Computed values

compound  symmetry  case  functional  remark  formation energy [eV per atom]  measured
rhombohedral antimony(III) sulfide (Sb2S3)  R-3m, rhombohedral  -  optB88-vdW  doubtful: it includes the strain energy of another functional's geometry  -0.36  Sb2S3 (amorphous, orange): formation enthalpy = -0.312 eV/atom (298 K)
trigonal MnPdTe2  P-3m1, trigonal  -  MACE-MPA-0 (machine-learned potential)  -  -0.26  -
tetragonal MgHfN2  I-42d, tetragonal  -  LAK  doubtful: it includes the strain energy of another functional's geometry  -1.54  -
hexagonal Mn3Sn  P63/mmc, hexagonal  -  GGA-PBEsol  -  0.10  -
monoclinic Sb7AsS12  Pm, monoclinic  -  DFT-LDA  doubtful: it includes the strain energy of another functional's geometry  -0.32  -
tetragonal B8As4Bi3Sb  I-4m2, tetragonal  -  PET-OMat-S (machine-learned potential)  -  0.46  -
orthorhombic Li3PSe2S2  Fmm2, orthorhombic  -  PBE+D3(BJ)  -  -0.89  -
cubic europous fluoride (EuF2)  Fm-3m, cubic  -  SevenNet-0 (machine-learned potential)  -  -3.77  formation enthalpy = -1188 kJ/mol
tetragonal In4Sb2AsP  P-42m, tetragonal  -  GGA-PBE  -  -0.16  -
monoclinic TaWS4  Cm, monoclinic  atomically thin sheet, 1 layer  PBE+D3(BJ)  -  -0.94  -
orthorhombic HfSi3O8  Immm, orthorhombic  -  LAK  doubtful: it includes the strain energy of another functional's geometry  -2.94  -
La4N2S3  Pnnm  -  DFT-LDA  doubtful: it includes the strain energy of another functional's geometry  -2.09  -
monoclinic Ba2SrCo3O6  C2, monoclinic  -  DFT-LDA  -  -1.92  -
tetragonal Pb4Hf2TiSnO12  I4mm, tetragonal  -  GGA-PBEsol  -  -2.26  -
rhombohedral AlInGa2O6  R3, rhombohedral  -  GGA-PBE  doubtful: it includes the strain energy of another functional's geometry  -1.99  -
rhombohedral MoSeTe  R3m, rhombohedral  -  PBE+D3(BJ)  -  -0.46  -